Calculated properties

Formula, Symmetry, Case, Functional, Density of states within about 0.4 eV of the Fermi level [states/eV per atom]
YZr₅Ti₆Ir₆, #8, dopant pair: middle, HSE06, 0.568
TaSiC₂, #8, -, HSE06, 0.250